We ran HSE06 hybrid DFT on oxygen vacancy with incorporated chlorine near the interface between amorphous HfO₂ and the amorphous In₂O₃ beneath it (1.0 Å into the amorphous HfO2 from interface 1) (remark: one site in one model; includes a wider rearrangement of the stack; this method missed its lab check) and found that its E_t − E_v (+3/+1), a-In₂O₃ is 0.97 eV.